Within HSE06, rhombohedral Ba<sub>4</sub>SrTe<sub>5</sub> [R-3m] (+3.6% uniaxial strain parallel to [0001]) is found to have a calculated bandgap energy of 2.29 eV.
CdZn2SeTe2 [P2] was studied in HSE06, where its calculated bandgap energy equals 1.00 eV.